Simulation summary

Task: estimate the HISS result for an O vacancy with 2 Al in place of 2 Hf beside it near the interface of amorphous HfO2 on amorphous In2O3 (1.0 Å into the amorphous HfO2 from interface 1) (remark: one site in one model; the same calculation in HSE06 missed its lab check).
Answer: transition level above valence band of amorphous In2O3 (+2/0) 1.77 eV